First-principles data

We ran r2SCAN, from the Fermi surface on Au3 H1 Pd1 (P3m1, No. 156) and found that its mean plasma frequency is 7.90 eV. We ran r2SCAN, from the Fermi surface on Ca2 P5 Th4 (P3̄m1, No. 164) and found that its mean plasma frequency is 3.02 eV. We ran r2SCAN, from the Fermi surface on Ba5 F1 Ge4 H5 Pd2 Rh2 (I4̄m2, No. 119) and found that its mean plasma frequency is 2.62 eV. When Al1 Ge1 O6 Sr2 (Fm3̄m, No. 225) is calculated with r2SCAN, from the Fermi surface, the mean plasma frequency is 2.32 eV. When Al4 Ga1 (R3̄m, No. 166) is calculated with r2SCAN, from the Fermi surface, the mean plasma frequency is 10.63 eV. When C6 F1 Sr1 (P6̄m2, No. 187) is calculated with r2SCAN, from the Fermi surface, the mean plasma frequency is 4.86 eV. When Mg1 S7 Ti4 (P3̄m1, No. 164) is calculated with r2SCAN+rVV10, from the Fermi surface, the mean plasma frequency is 1.59 eV. When In2 Ir1 Li1 (Fm3̄m, No. 225) is calculated with r2SCAN+rVV10, from the Fermi surface, the mean plasma frequency is 7.18 eV.